Simulation summary

Calculations on monoclinic Au$_{3}$InSb [No. 10] with PBEsol yield a cell volume per atom of 21.6 Å³/atom.
Calculations on In3Ga2AlN6 [Cm] (+0.5% uniaxial strain along [001]) with PBE yield a cell volume per atom of 13.6 Å³/atom.
Calculations on rhombohedral LiNbSe$_{3}$ [No. 167] with r²SCAN yield a cell volume per atom of 22.6 Å³/atom.
Calculations on CdZn2Te3 [C2221] with PET-OMAD-S+D3(BJ) (machine-learned potential) yield a cell volume per atom of 28.8 Å³/atom.
With PBE, we obtain for Ge9C [Imm2] a cell volume per atom of 21.4 Å³/atom.
With MACE-MPA-0 (machine-learned potential), we obtain for rhombohedral RuCo$_{2}$NiSi$_{8}$ [No. 160] a cell volume per atom of 13.6 Å³/atom.
With PBEsol, we obtain for monoclinic ordered In$_{0.375}$Ga$_{0.25}$Al$_{0.375}$P [No. 8] a cell volume per atom of 22.1 Å³/atom.
Calculations on Mg4Zn3O7 [R3m] (at 4 GPa) with CHGNet 0.3.0 (machine-learned potential) yield a cell volume per atom of 9.6 Å³/atom.